r2SCAN meta-GGA run on Gd(SH)₃ (P6₃/m) finished: net spin moment = 1.00 Bohr magnetons per atom